At the ωB97M-V/SMD//B3LYP-D4 with no outer waters level, aqueous [SiO2F2]²⁻ (tetrahedral, singlet) shows a Wiberg index W_Si–F of 0.52 and a Si–O(oxo) WBI of 1.04.